Calculated properties

crystal	case	theory	remark	result
the 180° domain wall on (10-10) in wurtzite BN	the zigzag inversion boundary IDB*, at -4% biaxial strain across the polar axis	r²SCAN	not checked against measurements; the path didn't fully converge	DW migration barrier (whole wall, one step) 1752.5 mJ/m²
180-degree domain wall lying in (010) in ferroelectric Pca21 HfO2	wall preserving the tetragonal pattern and polar-layer alignment, Δa/a = +3% and Δb/b = 0% at right angles to the polar axis	r2SCAN+rVV10	not checked against measurements; the step's two ends differ	Em of the whole wall for one step, with O retained in its cation tetrahedron 103.6 mJ/m²; E_crit for rigid DW motion (0 K, O remaining in its cation tetrahedron) 5.4 MV/cm